Computed values

monoclinic Y4BiAsTe2 (#10), neutral Bi monovacancy, 32-atom cell, from the pure elements by PET-OMat-S (machine-learned potential) => formation energy 2.54 eV
tetragonal CoIn2 (#140), (101) surface plane, 4.2 Å film by r2SCAN => ionization potential 4.19 eV
triclinic Ga5Al3PAs7 (#1) by r2SCAN => lattice constant a 3.995 Å, lattice constant b 8.916 Å, lattice constant c 10.56 Å
Co2Ge (Pnma) by SevenNet-l3i5 (machine-learned potential) => formation energy -0.18 eV/atom
tetragonal Ag2ZnGeTe4 (#82), As substitutional on Te, 1 in 16 by MACE-MPA-0 (machine-learned potential) => substitution energy 0.71 eV
orthorhombic La3Cu4P4 (#71), neutral P monovacancy (5-fold site), 33-atom cell, from the pure elements by PBEsol => formation energy 3.16 eV
orthorhombic UTcC2 (#62), (001) surface plane, 16.4 Å film by r2SCAN+D3(BJ) => density of states within about 0.2 eV of the Fermi level 1.254 states/eV per atom
orthorhombic Fe5Pt2Ni (#55) by PBEsol+DMFT => largest lasting moment of a d shell in the paramagnet 2.416 μB, largest instantaneous moment of a d shell 2.709 μB
tetragonal MoPt9Cu2 (#123), neutral Pt monovacancy (site 1 of 4), 48-atom cell, from the pure elements by r2SCAN => formation energy 1.29 eV
tetragonal ZnV2O4, Pb substitutional on vanadium, 1 in 8 by LDA (remark: doubtful: it includes the strain energy of another functional's geometry) => substitution energy 3.76 eV
tetragonal VPd14Ga (#123), neutral antisite Ga on the Pd sublattice (site 5 of 5), 32-atom cell by r2SCAN+rVV10 => density of states within about 0.4 eV of the Fermi level 0.891 states/eV per atom
rhombohedral magnesium zirconate (#148) by r2SCAN+SOC => calculated smallest direct gap 5.205 eV
tetragonal CrIr5 (#123) by r2SCAN => density of states within about 0.2 eV of the Fermi level 0.878 states/eV per atom
tetragonal Mg3Ir2Ag (#123), (110) surface plane, 4.5 Å film by HSE06 (remark: doubtful) => work function 3.29 eV
orthorhombic Pt2Cu5Ge (#55), (100) surface plane, 13.1 Å film by PBEsol => surface energy 1.86 J/m2
tetragonal LaRh2Si2 (#139), (100) surface plane, 8.2 Å film by r2SCAN => mean distance to the nearest neighbour 2.490 Å, distance between the film's outermost nuclei 6.726 Å, shortest distance between two atoms 2.309 Å